We ran r2SCAN+rVV10 on the (0001) surface of AlSb(BO3)2 in R-3 and found that its specific surface energy is 0.65 J/m².
When the RuAl₃ (221) surface in Pm3̄m is calculated with DFT (r2SCAN), the specific surface energy is 1.12 J/m².
We ran r2SCAN+rVV10 on the HgGeS (001) surface in P2₁/m and found that its specific surface energy is 0.28 J/m².
When the NaLi₂Zr₃Se₄S₂ (120) surface in Fddd is calculated with DFT (r2SCAN), the specific surface energy is 0.48 J/m².
We ran DFT (r2SCAN) on the VMn₇Co₄Zn₂Ga₂ (112) surface in P4̄2m and found that its specific surface energy is 2.12 J/m².
We ran DFT (r2SCAN) on the RbKBi₂O₆ (211) surface in Fm3̄m and found that its specific surface energy is 0.85 J/m².
We ran r2SCAN+rVV10 on the GeSb₂Te (112̄0) surface in R3m and found that its specific surface energy is 0.65 J/m².
When the A15 Ta₃Sb (321) surface is calculated with DFT (PBEsol), the specific surface energy is 2.27 J/m².